Relaxed structures from a DFT study of these cases:
- interstitial S in RhSi (Pnma)
- a neutral Rh vacancy in RhSi (Pnma)
- S trapped at a vacancy of Rh in RhSi (Pnma)
- a neutral Si vacancy in RhSi (Pnma)
- S trapped at a vacancy of Si in RhSi (Pnma)
- S migration by the interstitial mechanism in RhSi (Pnma); on the way S takes a site of Si and pushes that atom out

They can include metastable forms, forms that only their symmetry keeps from distorting, and reference structures, such as a clean host or a free molecule. Many lattices were held, and may come from another functional. Learned potentials proposed many of the starting structures, and made any amorphous part.

A supercell (48 Rh, 1 S and 48 Si atoms), relaxed in r2SCAN:
97
Lattice="0 9.2835 6.3852 0 -9.2835 6.3852 11.102 0 -6.3852" pbc="T T T"
Si 10.074 -0.773 -3.511
Si 10.091 2.291 -3.53
Si 6.552 0.782 -2.801
Rh 8.297 -3.929 -1.908
Rh 8.297 2.383 -1.907
Rh 8.319 -0.774 -1.829
Rh 11.081 -6.94 -1.278
Rh 11.091 -3.91 -1.304
Rh 5.54 -0.773 -1.298
Rh 5.506 2.352 -1.313
Rh 11.091 2.365 -1.304
Rh 11.08 5.394 -1.278
Rh 11.078 -0.774 -1.23
Si 9.343 -5.448 -0.368
Si 9.346 -2.385 -0.413
Si 3.791 -2.322 -0.37
Si 3.791 0.777 -0.371
Si 9.346 0.838 -0.414
Si 9.343 3.901 -0.366
Si 9.363 6.951 -0.303
Si 7.23 -4.019 0.26
Si 1.759 -0.772 0.343
Si 7.23 2.473 0.261
Si 7.272 -0.773 0.384
Si 7.28 5.466 0.365
Rh 5.544 -5.44 1.286
Rh 5.564 -2.329 1.291
Rh 0.015 0.747 1.307
Rh 5.564 0.784 1.29
Rh 5.544 3.895 1.286
Rh 8.337 -2.709 1.804
Rh 8.338 1.161 1.805
Rh 8.326 -5.478 1.885
Rh 2.783 -2.305 1.898
Rh 2.783 0.76 1.897
Rh 2.788 3.851 1.899
Rh 8.326 3.931 1.887
Rh 8.331 -8.485 1.971
Rh 8.332 6.94 1.969
S 8.877 -0.775 2.623
Si 10.92 -0.774 2.584
Si 4.525 -6.966 2.827
Si 4.513 -3.873 2.812
Si 4.533 -0.773 2.815
Si 4.512 2.329 2.811
Si 4.525 5.422 2.826
Si 10.088 -3.99 2.873
Si 10.089 2.444 2.873
Si 10.091 5.447 2.854
Si 1.035 -5.383 3.548
Si 6.547 -5.397 3.544
Si 1.035 3.837 3.548
Si 6.547 3.851 3.545
Si 6.501 -2.379 3.553
Si 1.019 -2.309 3.586
Si 1.019 0.763 3.587
Si 6.499 0.834 3.552
Si 6.552 6.956 3.583
Rh 2.769 -6.915 4.489
Rh 2.764 -3.855 4.48
Rh 8.286 -3.813 4.495
Rh 2.753 -0.773 4.487
Rh 2.765 2.309 4.48
Rh 8.287 2.264 4.494
Rh 2.769 5.371 4.488
Rh 2.779 8.511 4.49
Rh 8.267 -0.77 4.72
Rh 5.517 -3.875 5.098
Rh 5.527 -0.772 5.073
Rh 5.517 2.328 5.097
Rh 5.506 5.386 5.071
Si 3.787 -5.399 6.028
Si 3.782 -2.308 6.021
Si 3.782 0.762 6.022
Si 3.787 3.854 6.027
Si 9.364 0.789 6.086
Si 1.793 -3.92 6.722
Si 7.279 2.271 6.75
Si 1.793 2.375 6.722
Si 1.769 -6.981 6.753
Si 1.727 -0.773 6.777
Si 1.769 5.436 6.753
Si 7.269 -0.772 6.871
Rh 0.04 -2.588 7.616
Rh 0.04 1.042 7.616
Rh 0.014 -5.506 7.682
Rh 5.549 -2.315 7.675
Rh 5.548 0.77 7.676
Rh 0.015 3.96 7.682
Rh 0.015 6.991 7.69
Rh 2.786 -2.349 8.283
Rh 2.786 0.804 8.283
Rh 2.788 3.889 8.284
Si 4.518 -0.773 9.212
Si 1.1 -2.452 10.004
Si 1.101 0.907 10.004
Rh 0.013 -0.773 11.424

A supercell (47 Rh, 1 S and 48 Si atoms), relaxed in r2SCAN:
96
Lattice="0 9.2835 6.3852 0 -9.2835 6.3852 11.102 0 -6.3852" pbc="T T T"
S 10.686 0.773 -4.598
Si 10.078 -1.008 -3.48
Si 10.078 2.554 -3.48
Si 6.562 0.773 -2.84
Rh 8.314 -3.87 -1.894
Rh 8.305 -0.78 -1.905
Rh 8.305 2.326 -1.906
Rh 11.077 -6.951 -1.255
Rh 11.096 -3.901 -1.302
Rh 5.535 -0.764 -1.293
Rh 5.535 2.311 -1.293
Rh 11.097 5.449 -1.302
Si 3.795 -2.299 -0.355
Si 9.346 -2.332 -0.36
Si 9.356 0.774 -0.384
Si 9.346 3.878 -0.36
Si 9.352 -5.42 -0.346
Si 3.775 0.773 -0.331
Si 9.352 6.966 -0.346
Si 7.301 -3.85 0.354
Si 1.742 -0.795 0.39
Si 7.305 -0.765 0.357
Si 7.305 2.311 0.357
Si 7.301 5.396 0.353
Rh 5.568 -5.41 1.292
Rh 5.562 -2.314 1.292
Rh 5.577 0.773 1.292
Rh 5.561 3.861 1.292
Rh 8.31 -8.509 1.842
Rh 8.337 -5.379 1.898
Rh 2.794 -2.33 1.91
Rh 8.334 -2.31 1.89
Rh 2.771 0.773 1.913
Rh 8.345 0.774 1.902
Rh 2.794 3.877 1.909
Rh 8.334 3.856 1.89
Rh 8.338 6.925 1.899
Si 4.53 -6.968 2.829
Si 4.537 -3.869 2.827
Si 10.079 -3.799 2.841
Si 4.543 -0.77 2.829
Si 10.076 -0.752 2.83
Si 4.543 2.317 2.828
Si 10.076 2.299 2.829
Si 10.079 5.345 2.842
Si 4.537 5.416 2.828
Si 1.042 -5.436 3.552
Si 6.561 -5.423 3.552
Si 1.044 -2.365 3.557
Si 6.56 -2.333 3.55
Si 6.571 0.773 3.564
Si 1.044 3.912 3.557
Si 6.56 3.879 3.55
Si 6.561 6.969 3.552
Si 1.116 0.773 3.71
Rh 2.756 -6.977 4.487
Rh 2.774 -3.904 4.489
Rh 8.313 -3.867 4.491
Rh 2.787 -0.816 4.487
Rh 8.305 -0.822 4.464
Rh 2.787 2.363 4.486
Rh 8.306 2.369 4.463
Rh 2.774 5.452 4.489
Rh 2.756 8.523 4.488
Rh 5.54 -3.886 5.089
Rh 0.004 -0.82 5.091
Rh 5.544 -0.786 5.093
Rh 11.076 -0.786 5.131
Rh 5.544 2.333 5.092
Rh 0.003 2.367 5.091
Rh 5.54 5.432 5.09
Si 9.291 0.773 5.914
Si 3.794 -5.438 6.03
Si 3.808 -2.341 6.026
Si 3.801 0.773 6.007
Si 3.807 3.888 6.026
Si 1.774 -3.851 6.742
Si 1.778 -0.773 6.742
Si 7.305 -0.795 6.75
Si 1.778 2.319 6.742
Si 7.304 2.342 6.749
Si 1.774 5.398 6.742
Si 1.742 -6.943 6.774
Rh 0.029 -5.288 7.668
Rh 0.019 -2.279 7.682
Rh 5.568 -2.327 7.678
Rh 0.013 0.773 7.661
Rh 5.547 0.773 7.678
Rh 0.018 3.825 7.681
Rh 0.029 6.835 7.667
Rh 2.797 -2.316 8.284
Rh 2.778 0.772 8.282
Rh 2.797 3.861 8.284
Si 4.53 -0.769 9.214
Si 1.041 -2.3 9.937
Si 1.006 0.773 9.954

A supercell (48 Rh, 1 S and 47 Si atoms), relaxed in r2SCAN:
96
Lattice="0 9.2835 6.3852 0 -9.2835 6.3852 11.102 0 -6.3852" pbc="T T T"
Si 10.072 -0.791 -3.562
Si 10.036 2.271 -3.579
Si 6.564 0.774 -2.831
Rh 8.318 -3.877 -1.894
Rh 8.318 -0.779 -1.901
Rh 8.324 2.318 -1.901
Rh 11.092 -6.961 -1.296
Rh 11.092 -3.871 -1.296
Rh 5.543 -0.766 -1.296
Rh 11.095 -0.81 -1.293
Rh 5.545 2.329 -1.29
Si 9.357 -5.416 -0.351
Si 3.797 -2.305 -0.374
Si 9.339 -2.326 -0.363
Si 3.802 0.784 -0.36
Si 9.351 0.77 -0.372
Si 9.343 3.867 -0.376
Si 9.351 6.965 -0.373
Si 7.304 -3.868 0.366
Si 1.769 -0.768 0.36
Si 7.305 -0.766 0.356
Si 7.309 2.323 0.362
Si 7.309 5.412 0.362
Rh 5.561 -5.415 1.289
Rh 5.56 -2.318 1.29
Rh 0.014 0.778 1.299
Rh 5.562 0.775 1.294
Rh 5.544 3.868 1.305
Rh 8.329 -8.525 1.896
Rh 8.344 -5.416 1.907
Rh 2.786 -2.324 1.891
Rh 8.328 -2.306 1.897
Rh 2.789 0.775 1.908
Rh 8.337 0.78 1.894
Rh 2.763 3.866 1.911
Rh 8.332 3.868 1.899
Rh 8.337 6.954 1.895
Si 4.535 -6.963 2.827
Si 4.534 -3.868 2.827
Si 10.035 -3.819 2.806
Si 4.537 -0.776 2.828
Si 10.072 -0.758 2.824
Si 4.535 2.309 2.835
Si 10.08 2.325 2.817
Si 4.535 5.427 2.836
Si 10.08 5.41 2.817
Si 1.016 -5.416 3.548
Si 1.025 -2.339 3.544
Si 6.567 -5.416 3.552
Si 6.563 -2.322 3.555
Si 1.018 0.699 3.551
Si 6.572 0.772 3.558
S 1.02 3.867 3.624
Si 6.568 3.868 3.562
Si 6.572 6.963 3.558
Rh 2.766 -6.952 4.494
Rh 2.766 -3.881 4.494
Rh 8.324 -3.867 4.484
Rh 2.77 -0.808 4.483
Rh 8.318 -0.769 4.485
Rh 2.76 2.289 4.497
Rh 8.318 2.329 4.49
Rh 2.76 5.446 4.498
Rh 2.77 8.542 4.483
Rh 5.545 -3.878 5.094
Rh 5.543 -0.782 5.09
Rh 11.095 -0.738 5.094
Rh 0.011 2.258 5.072
Rh 5.536 2.317 5.09
Rh 5.536 5.418 5.09
Rh 0.011 5.475 5.072
Si 3.794 -5.416 6.036
Si 3.802 -2.333 6.026
Si 3.796 0.757 6.011
Si 9.338 0.778 6.022
Si 3.785 3.867 6.016
Si 1.753 -6.98 6.746
Si 1.754 -3.852 6.747
Si 1.769 -0.78 6.746
Si 7.305 -0.782 6.741
Si 1.761 2.318 6.763
Si 7.304 2.32 6.75
Si 1.76 5.416 6.764
Rh 0.011 3.867 7.647
Rh 0.003 -5.416 7.696
Rh 0.015 -2.327 7.684
Rh 5.563 -2.324 7.679
Rh 0.013 0.766 7.67
Rh 5.56 0.77 7.675
Rh 0.013 6.969 7.67
Rh 2.789 -2.323 8.294
Rh 2.787 0.776 8.276
Rh 2.787 3.867 8.288
Si 4.537 -0.772 9.213
Si 1.018 -2.248 9.937
Si 1.025 0.79 9.93
